- Si: the Si(001) surface with 1 B, 1 P, 1 Si and 1 H added, structure bdd94b: PBEsol energy relative to the starting structure -2.18 eV